r2SCAN+rVV10 run on Zn2ZrS4 (zinc zirconium sulfide) (space group R-3m) finished: formation energy from the elements = -1.2 eV atom⁻¹
DFT-r2SCAN run on NbVTe4 (niobium vanadium telluride) (space group P-3m1) finished: formation energy from the elements = -0.5 eV atom⁻¹
DFT-r2SCAN run on Cu2Ru2O5 (space group P-1) finished: formation energy from the elements = -0.9 eV atom⁻¹
DFT-r2SCAN run on Ti2MgCN2 (space group P-3m1) finished: formation energy from the elements = -1.4 eV atom⁻¹
DFT-r2SCAN run on Ba3Y2Ir2O12 (barium yttrium iridium oxide) (space group Pn-3m) finished: formation energy from the elements = -2.4 eV atom⁻¹
DFT-r2SCAN run on GaGe3N5 (space group Pna21) finished: formation energy from the elements = -0.2 eV atom⁻¹
DFT-r2SCAN run on Ti2MoCo4Al intermetallic (space group P4/mmm) finished: formation energy from the elements = -0.3 eV atom⁻¹
r2SCAN+rVV10 run on YCF7 (space group P21/c) finished: formation energy from the elements = -3.1 eV atom⁻¹
DFT-r2SCAN run on Ba2CuInS4 (barium copper indium sulfide) (space group P21) finished: formation energy from the elements = -1.5 eV atom⁻¹
DFT-r2SCAN run on CoPdGe (cobalt palladium germanide) (space group P4/nmm) finished: formation energy from the elements = -0.2 eV atom⁻¹
B3LYP run on ZnIr2W2O10 (zinc iridium tungsten oxide) (space group P42/mnm) finished: formation energy from the elements = -1.7 eV atom⁻¹
r2SCAN+U run on CuFeHf2O6 (copper iron hafnium oxide) (space group P21/c) finished: formation energy from the elements = -2.8 eV atom⁻¹
DFT-r2SCAN run on TaZn3 intermetallic (space group Fm-3m), no spin finished: formation energy from the elements = 0.3 eV atom⁻¹
DFT-r2SCAN run on NiAlS2 (nickel aluminum sulfide) (space group I212121) finished: formation energy from the elements = -0.9 eV atom⁻¹
DFT-r2SCAN run on SrYO2 (space group P21/m) finished: formation energy from the elements = -3.1 eV atom⁻¹
DFT-r2SCAN run on Ru2CrScBa4O12 (space group P4/mmm) finished: formation energy from the elements = -2.6 eV atom⁻¹
DFT-r2SCAN run on Ga6Fe8Mn2Cd5S28 (space group P1) finished: formation energy from the elements = -0.7 eV atom⁻¹
r2SCAN+rVV10 run on Sn2GeO4 (space group P42/mbc) finished: formation energy from the elements = -1.6 eV atom⁻¹
r2SCAN+U run on Mn2MoO6 (space group P-31m) finished: formation energy from the elements = -1.9 eV atom⁻¹
DFT-r2SCAN run on CaRuO5 (space group Cc) finished: formation energy from the elements = -1.3 eV atom⁻¹
DFT-r2SCAN run on Mo2SiO5 (space group P63/mmc) finished: formation energy from the elements = -1.9 eV atom⁻¹
r2SCAN+U+rVV10 run on CoSO4F (space group P-1) finished: formation energy from the elements = -1.5 eV atom⁻¹
DFT-r2SCAN run on BaBeO2 (barium beryllium oxide) (space group Cmce) finished: formation energy from the elements = -2.9 eV atom⁻¹
DFT-r2SCAN run on HfTi2O6 (hafnium titanium oxide) (space group Pbcn) finished: formation energy from the elements = -3.5 eV atom⁻¹